Simulation summary

one Na atom on free-standing monolayer 1H-WS2 with two S vacancies, one in each face and as close as they can be, where it lands, in a periodic sheet of 79 atoms
functional: HSE06+rVV10 on r2SCAN+rVV10 geometries
HOMO energy relative to the vacuum level on the atom's side: -4.74 eV
lowest unoccupied level relative to vacuum on the atom side: -3.81 eV

one Mo adatom on free-standing monolayer h-BN with a tetravacancy (one N and its three neighbours removed) whose 6 rim atoms each hold one H, adsorption minimum, periodically repeated 74-atom sheet
functional: r2SCAN+rVV10
HOMO energy relative to the vacuum level on the atom's side: -4.72 eV
lowest unoccupied level relative to vacuum on the atom side: -1.75 eV